First-principles data

We ran HSE06 hybrid DFT on Tc on Ga's site in InGaZnO4 (P2/m) (Ga and Zn ordered in rows, charge +3, spin 1/2, about Cs symmetry, nucleus: Ga with 4 O at 1.84 to 1.91 Å, 3.3 Å from the atom with the most spin) and found that its ⁶⁹Ga nuclear quadrupole coupling eQV_zz/h is 11.5 MHz, its η_EFG is 0.58, its net unpaired spin inside the atomic Voronoi polyhedron is 0.005 electrons, its s contribution to the site's PAW-sphere spin magnetisation is 0.002 electrons, its PAW-sphere p spin population of the atom is 0.003 electrons and its integrated d spin density inside the atomic PAW sphere is 0.001 electrons.

We ran ωB97X-D3(BJ) on gaseous Mg(NHMe)2⁺ (doublet, cation of: bis(methylamido)magnesium) and found that its Hirshfeld partial charge on magnesium is 0.87 e, its least positive Hirshfeld charge on one methylamido ligand is -0.25 e, its most positive Hirshfeld charge on one methylamido ligand is 0.38 e, its Mg Hirshfeld spin population is 0.03, its lowest Hirshfeld spin population on one methylamido ligand is 0.02 and its highest Hirshfeld spin population on one methylamido ligand is 0.96.

We ran PW6B95-D3(BJ)//ωB97X-D3(BJ) on the gas-phase reaction Hf(CH3O)3Cp + B(OH)(OSiH3)2 → Hf(OB(OSiH3)2)(CH3O)3 + CpH (second reactant: a molecular model of boron's hydroxyl; surface modeled: silica) (remark: not checked against measurements) and found that its molar reaction enthalpy ΔrH at T = 298 K is 1.6 kJ mol⁻¹.

When a T-phase (P42/nmc) ZrO2 (110) film with 6 layers of metal ions and vacuum on both sides (indexed on a 3.6 × 3.6 × 5.2 Å cell, with 1 NH3 taken up on each face per 26 Å² cell) is calculated with r2SCAN+rVV10 (remark: not checked against measurements; it may have no barrier to the lower form; only metastable), the magnitude of the in-plane cation–anion polar displacement at the film center is 0.022 Å and the magnitude of the cation off-centring relative to the anions, perpendicular to the surface, at the centre of the film is 0.004 Å.

When the reaction P-O + HF → P-F + H-O of one molecule with one P-O bond in borophosphosilicate glass with three B and two P to 14 Si (modelled as Si28B6P4O75) (at one 1.56 Å bond picked as typical, with the attacked P bonded to 4 O, and the leaving O to 1 P and 1 Si at an angle of 151° to the bond, at the transition state) is calculated with r2SCAN+rVV10 (remark: the glass is a bond-switching model; other bonds change too; the highest of 3 saddles; the H passes by way of another atom; a higher saddle may lie on the way), the imaginary frequency (rest of the glass fixed) is 209 1/cm, the distance of the departing oxygen atom from the attacked phosphorus atom is 2.22 Å, the P(attacked)–F(molecule) distance is 1.58 Å, the distance between the F of the molecule and the transferred H is 3.16 Å and the O···H distance (leaving atom to transferred atom) is 1.48 Å.

We ran transition-state theory on HSE06-D3(BJ)//r2SCAN+rVV10 on tetrakis(ethylmethylamido)hafnium adsorbed on a full inhibitor layer of bis(dimethylamino)dimethylsilane (bound by SiMe2(NMe2)2 + H* → SiC4H12N* + C2H7N; 1.7 per nm²), less one molecule per cell, on OH-terminated amorphous HfO2 (6.7 OH nm⁻²) (1.19 nm² cell, gas at 10 Pa) (remark: not checked against measurements; crowded by its periodic images; one patch of a glass that a learned potential made; with estimated vibrations) and found that its log10(equilibrium coverage) of the molecularly adsorbed species at 250 °C, as a fraction of sites and with reactions neglected is -0.7.

When gaseous BCl3(NH3) (name: amminetrichloroboron) is calculated with ωB97M-V//ωB97X-D3(BJ) (remark: not checked against measurements; the ion is at best metastable), the vertical detachment energy (VDE) of the anion as a loosely bound fragment complex is 1.88 eV.

We ran r2SCAN meta-GGA on tin interstitial in hydrogenated SiCN glass, 39 at.% hydrogen (charge 0, mean over cells' lowest sites) (remark: this method missed its lab check; the glass is a bond-switching model) and found that its NN distance around Sn is 2.09 Å.

When an O atom (bonded to 1 In, 1 Ga and 2 Zn; 2.84 Å from the defect) at interstitial H (charge -1; as H on metal; nearest metals Zn at 1.7 Å, Zn at 1.7 Å, Ga at 2.8 Å, Zn at 3.0 Å and In at 3.1 Å) in non-crystalline In–Ga–Zn oxide with [In]:[Ga]:[Zn] = 5:1:6 is calculated with HSE06 on r2SCAN geometries (remark: such values missed their lab check; a learned potential made the glass; usually not the lowest form at this charge), the ¹⁷O quadrupolar coupling constant C_Q is 1.81 MHz.

We ran r2SCAN meta-GGA on BaGaGe (P63/mmc) (r2SCAN structure) and found that its ballistic-limit conductance per cross-sectional area, current crossing the (0001) plane is 0.267 ×10¹⁵ S/m², its ballistic-limit conductance per cross-sectional area, current crossing the (10-10) plane is 0.316 ×10¹⁵ S/m², its ballistic-limit conductance per cross-sectional area, current crossing the (11-20) plane is 0.316 ×10¹⁵ S/m² and its ballistic-limit conductance per cross-sectional area, current crossing the (10-11) plane is 0.315 ×10¹⁵ S/m².

We ran PBE0-D3(BJ)//ωB97X-D3(BJ) on the gas-phase dissociative ionization e⁻ + Si(NEtMe)(OMe)3 → Si(NEtMe)(OMe)2 + OCH3⁺ (rearranged) + 2 e⁻ (remark: not checked against measurements) and found that its 0 K thermochemical limit for the reaction is 12.32 eV.

We ran a collision-limit estimate on PBE0-D3(BJ) on the gas-phase reaction BBr3(NH2Me) → BBr3 + MeNH2 (remark: not checked against measurements) and found that its log10 k∞ (s⁻¹), upper bound, 200 °C is 3.0, its log10 k∞ (s⁻¹), upper bound, 300 °C is 5.7 and its log10 k∞ (s⁻¹), upper bound, 400 °C is 7.6.

When Al(CH3)Br2(a) → AlBr2(a) + CH3(a) on the tungsten (110) surface is calculated with RPBE//rev-vdW-DF2 (remark: only an estimate, as no saddle converged; a reactant or product has no intact minimum), the transition-state energy referenced to the vapor-phase reactant is 0.22 eV.

When the gas-phase reaction Rh(MeCp)(chd) + H2 → RhH(chd) + MeCpH (chd: 1,3-cyclohexadiene) is calculated with ωB97M-V//PBE0-D3(BJ) (remark: not checked against measurements), the ΔH(298 K) of reaction is 233.4 kJ mol⁻¹, the G(products) − G(reactants) at 298 K and 1 bar is 209 kJ mol⁻¹, the G(products) − G(reactants) at 500 K and 1 bar is 192 kJ mol⁻¹ and the G(products) − G(reactants) at 700 K and 1 bar is 176 kJ mol⁻¹.

We ran r2SCAN meta-GGA on a free-standing 0.44 nm diameter [111] nanowire of cubic iridium (Fm-3m) (7 atoms per repeat) (remark: magnetic here, unlike the bulk, perhaps spuriously; another spin state competes) and found that its max. site magnetic moment is 1.48 Bohr magnetons, its minimum atomic magnetic moment m_min (negative when opposite to the largest moment) is 0.36 Bohr magnetons and its sum of local magnetic moments per 7-atom cell is 7.52 Bohr magnetons.

When the reaction of [Ga(H2O)6]³⁺ with C3H3NS in water to yield [Ga(C3H3NS)(H2O)5]³⁺ and H2O (ligand, in any protonation state: thiazole) is calculated with ωB97M-V/SMD//B3LYP-D4 with no outer waters (remark: this method missed its lab check; the method's mean absolute error on like measurements is 8.1 log units), the base-10 logarithm of the binding constant K at 25 °C is 2.2 and the standard reaction Gibbs energy at 25 °C is -12.6 kJ mol⁻¹.